DFT results

## Si, hydrogen interstitial defect paired with a substitutional tin impurity, μ_tot(q = 0) = 1 μB, μ_tot(q = -1) = 0 μB
HISS results
remark: one charge is never the lowest (negative U); such barriers missed their lab check, and real ones can be far lower
Marcus-theory energy barrier to electron capture, initial charge 0: 0.50 eV
nonradiative hole capture barrier in the Marcus approximation, charge state -1 before capture: 0.82 eV

## beta-Si3N4, selenium-for-nitrogen substitution, 3-coordinate N site, mean N–Si bond length 1.73 Å, spin-only moments 1 μB (charge +2) and 0 μB (charge +1), charge +1 in a higher-lying local minimum
r²SCAN results
remark: one charge would lose its carrier to a band; from an extrapolated curve; such barriers missed their lab check, and real ones can be far lower
nonradiative hole capture barrier in the Marcus approximation, charge state +1 before capture: 0.24 eV

## 4H-SiC (P63mc), Hg on Si's site, on the hexagonal site of Si, net spin 2 μB at charge 0 and 1 μB at charge -1
DD-r²SCAN results
remark: such barriers missed their lab check, and real ones can be far lower
nonradiative hole capture barrier in the Marcus approximation, charge state -1 before capture: 0.71 eV

## GaN, nitrogen-site vacancy paired with a calcium-for-gallium substitution, μ_tot(q = +2) = 0 μB, μ_tot(q = +1) = 1 μB
r²SCAN results
remark: such barriers missed their lab check, and real ones can be far lower
Marcus-theory energy barrier to electron capture, initial charge +2: 0.52 eV
Eb,p (classical, CC diagram, q = +1 before capture): 0.06 eV
nonradiative hole capture barrier in the Marcus approximation, charge state +1 before capture: 0.07 eV

## GaAs, chromium-for-gallium substitution, μ_tot(q = +1) = 2 μB, μ_tot(q = 0) = 3 μB
HSE results
remark: may be a broken-symmetry spin state; such barriers missed their lab check, and real ones can be far lower
Marcus-theory energy barrier to electron capture, initial charge +1: 2.36 eV
Eb,p (classical, CC diagram, q = 0 before capture): 0.01 eV
nonradiative hole capture barrier in the Marcus approximation, charge state 0 before capture: 0.01 eV

## β-Ga2O3 (C2/m, No. 12), hydrogen interstitial defect paired with an oxygen-site vacancy, 3-coordinate O site, mean O–Ga bond length 1.91 Å, spin-only moments 0 μB (charge +3) and 1 μB (charge +2), charge +3 in a higher-lying local minimum
HSE results
remark: it has rearranged away from the named sites; one charge is never the lowest (negative U); the pair isn't bound at some charges; one vibration describes it poorly; the host also self-traps holes; from an extrapolated curve; such barriers missed their lab check, and real ones can be far lower
nonradiative hole capture barrier in the Marcus approximation, charge state +2 before capture: 0.02 eV

## monoclinic HfO2 (P21/c, No. 14), iridium interstitial defect, μ_tot(q = +3) = 0 μB, μ_tot(q = +2) = 1 μB
DD-r²SCAN results
remark: a lower electronic state was found; such barriers missed their lab check, and real ones can be far lower
Marcus-theory energy barrier to electron capture, initial charge +3: 0.45 eV

## alpha-quartz SiO2, iridium-for-silicon substitution, μ_tot(q = -1) = 2 μB, μ_tot(q = -2) = 1 μB
HSE results
remark: such barriers missed their lab check, and real ones can be far lower
Marcus-theory energy barrier to electron capture, initial charge -1: 0.01 eV

## monoclinic ZnGaInO4 (P2/m, No. 10), oxygen-site vacancy paired with antisite zinc on the gallium sublattice, cation-ordered structure, O site coordinated by 2 Ga + 2 Zn (mean distance 1.99 Å), total magnetic moment 1 μB for q = 0 and 0 μB for q = -1
r²SCAN results
remark: one charge is never the lowest (negative U); one charge would lose its carrier to a band; from an extrapolated curve; such barriers missed their lab check, and real ones can be far lower
Marcus-theory energy barrier to electron capture, initial charge 0: 0.28 eV
nonradiative hole capture barrier in the Marcus approximation, charge state -1 before capture: 0.24 eV

## AlN, zirconium-for-aluminum substitution, μ_tot(q = +1) = 0 μB, μ_tot(q = 0) = 1 μB
HSE results
remark: the carrier changes its orbital on the way; such barriers missed their lab check, and real ones can be far lower
Marcus-theory energy barrier to electron capture, initial charge +1: 0.02 eV

## zincblende SiGe, yttrium-for-silicon substitution, chemically ordered alloy, total spin moment of 1 μ_B in the 0 charge state and 0 μ_B in the -1 charge state
HISS results
remark: such barriers missed their lab check, and real ones can be far lower
nonradiative hole capture barrier in the Marcus approximation, charge state -1 before capture: 0.28 eV

## α-Al2O3, phosphorus-for-oxygen substitution, N↑ − N↓ equivalent to 0 μB at q = +3 and 1 μB at q = +2, higher-lying local minimum at q = +3
DD-r²SCAN results
remark: it has rearranged away from the named sites; one charge is never the lowest (negative U); such barriers missed their lab check, and real ones can be far lower
Marcus-theory energy barrier to electron capture, initial charge +3: 0.92 eV
Eb,p (classical, CC diagram, q = +2 before capture): 0.61 eV
nonradiative hole capture barrier in the Marcus approximation, charge state +2 before capture: 0.21 eV

## bixbyite In2O3, oxygen-site vacancy, μ_tot(q = +2) = 0 μB, μ_tot(q = +1) = 1 μB
DD-r²SCAN results
remark: the host also self-traps holes; from an extrapolated curve; such barriers missed their lab check, and real ones can be far lower
nonradiative hole capture barrier in the Marcus approximation, charge state +1 before capture: 2.07 eV

## rutile TiO2, silver-for-titanium substitution, μ_tot(q = -2) = 1 μB, μ_tot(q = -3) = 0 μB
r²SCAN results
remark: depends on the cell's size; the host also self-traps holes; such barriers missed their lab check, and real ones can be far lower
nonradiative hole capture barrier in the Marcus approximation, charge state -3 before capture: 0.10 eV

## Ge, gallium-vacancy complex, μ_tot(q = -1) = 0 μB, μ_tot(q = -2) = 1 μB
HISS results
remark: the spin is unsure; other motions may carry the capture; such barriers missed their lab check, and real ones can be far lower
nonradiative hole capture barrier in the Marcus approximation, charge state -2 before capture: 0.52 eV

## m-ZrO2, lithium-for-zirconium substitution, μ_tot(q = -2) = 1 μB, μ_tot(q = -3) = 0 μB
r²SCAN results
remark: one charge is never the lowest (negative U); from an extrapolated curve; such barriers missed their lab check, and real ones can be far lower
Marcus-theory energy barrier to electron capture, initial charge -2: 1.55 eV